Computed values

Within r2SCAN meta-GGA, fcc Cu Σ5 (310)[001] symmetric tilt grain boundary with Si segregant (substituting for Cu, 2.47 solute atoms per nm²) is found to have a shortest Si-Cu contact of 2.38 Å, a net atomic charge of the Si solute from Bader analysis of 0.10 e and a Δδn (normal expansion, relative to clean GB) of 0.00 Å.